Compound  Symmetry  Functional  Result
tetragonal PtNi$_2$Co  I4/mmm  r2SCAN  distance between the nearest cobalt and platinum atoms 2.56 Å; smallest nickel–nickel separation d$_{min}$ 2.56 Å
orthorhombic BiRa$_2$CsO$_5$  Immm  r2SCAN  distance between the nearest bismuth and oxygen atoms 2.12 Å; distance between the nearest radium and oxygen atoms 2.70 Å; distance between the nearest cesium and oxygen atoms 3.34 Å
monoclinic Zn$_3$Nb$_4$Sc$_2$C$_3$  C2/c  r2SCAN  distance between the nearest niobium and carbon atoms 2.13 Å; distance between the nearest scandium and carbon atoms 2.33 Å; smallest zinc–zinc separation d$_{min}$ 2.75 Å
rhombohedral Zn$_6$Ag$_{12}$Mg  R$\bar{3}$  r2SCAN  distance between the nearest silver and zinc atoms 2.77 Å; distance between the nearest magnesium and silver atoms 2.88 Å
MgZnTe2  Pna21  r2SCAN+rVV10  distance between the nearest zinc and tellurium atoms 2.64 Å; distance between the nearest magnesium and tellurium atoms 2.78 Å
monoclinic RhTe$_2$Br  C2/m  r2SCAN+rVV10  distance between the nearest rhodium and tellurium atoms 2.60 Å; distance between the nearest rhodium and bromine atoms 2.64 Å
Ca4Nb2O9  P21/c  r2SCAN  distance between the nearest niobium and oxygen atoms 1.89 Å; distance between the nearest calcium and oxygen atoms 2.25 Å
SnMn$_3$N antiperovskite  -  r2SCAN  distance between the nearest manganese and nitrogen atoms 2.04 Å; distance between the nearest manganese and tin atoms 2.89 Å